Compound & Space group & Case & Method & Remark & Result \\
\hline
rutile SnO2 & P42/mnm & Ru on Sn's site, charge +1, spin 3/2, about D2h symmetry, nucleus: O with 1 Ru at 1.95 Å and 2 Sn at 2.11 to 2.13 Å, 1.95 Å from the atom with the most spin, mean of 4 alike & r2SCAN on HSE06 geometries & - & ¹⁷O nuclear quadrupole coupling e²Qq/h 5.70 MHz; Voronoi spin population of the atom 0.140 electrons \\
magnesium-containing Σ = 7 (321)[-111] symmetrical tilt boundary in body-centred cubic Mo & - & Mo-site substitution, solute areal density 1.08 nm⁻² & LAK + Landauer transport & the same calculation in r2SCAN missed its lab check on pure metals' clean boundaries; may not be converged & additional specific resistance due to the solute 0.094 fΩ m²; areal resistance 0.895 fΩ m²; mean reflection coefficient for electrons 50.6 %; area-normalized Landauer conductance 0.5656 ×10¹⁵ S/m² \\
bare Ru(0001) surface & - & one impact of a neutral 75 eV Ar atom, normally incident on a substrate at 0 K, aimed 0.1 Å off the center of the widest hollow among the outermost atoms, along a line 1.46 and 1.58 Å from two top-layer ruthenium atoms, depths from the outermost substrate atom, negative on the vacuum side & r2SCAN molecular dynamics & one trajectory, not a mean & ΔE_pot at 112.4 fs 51.96 eV; ΔE_pot at 154.4 fs 37.31 eV; ΔE_pot at 664 fs 14.03 eV \\
C & Fd-3m & Rh on C's site, net spin 0 μB at charge +1 and 1 μB at charge 0 & r²SCAN & - & offset ΔQ of the potential energy curve minima for charge states +1 and 0 1.37 amu^½ Å; largest atom displacement on changing charge state, +1/0 0.13 Å \\
Rh atom dissolved interstitially in amorphous W39Si23N38 & - & relaxed from the largest voids, site-averaged & PBEsol on r2SCAN geometries & not checked against measurements; a learned potential made the glass; an estimate, as the glass settled further at some sites; the glass settled further at some sites & insertion energy relative to bulk Rh -0.28 eV \\
(2×1) Ge(100) with one hydrogen atom chemisorbed on each atom of the surface dimers & - & etch step (*Ge)2(*GeH)Ge(NH2) + H2O(g) → (*Ge)2Ge(NH2)(OH) + *GeH2 (H2O breaking the Ge-Ge dimer bond), 1.28 nm² supercell & r2SCAN+rVV10 & - & Ge-O distance at the transition state (a bond that the reaction forms) 2.33 Å; Ge-H distance at the transition state (a bond that the reaction forms) 2.32 Å; scissile O–H bond length in the transition structure 0.99 Å; scissile Ge–Ge bond length in the transition-state geometry 3.37 Å \\
F-decorated O vacancy close to the interface of HfSiO4 on Si(001) & - & 0.4 Å inside the amorphous HfSiO4 layer from interface 1, the top (001) Si face & r²SCAN & one site in one model; not checked against measurements & F binding energy (positive if bound) relative to interstitial F 6.8 Å into amorphous HfSiO4, Fermi level at the VBM of Si 1.04 eV; F dissociation energy to an interstitial site 6.8 Å into a-HfSiO4, E_F at the silicon midgap (positive if bound) 0.28 eV; binding energy of F referenced to interstitial F (6.8 Å into the amorphous HfSiO4), Fermi energy at the CBM of Si, positive = bound -0.48 eV \\
extra Rh atom in borosilicate glass with four B to 15 Si & - & q = +1, cell-to-cell mean & DD-PBE0 on r2SCAN geometries & not checked against measurements; the glass is a bond-switching model & effective migration barrier over 10 Å, measured from the lowest site 0.50 eV \\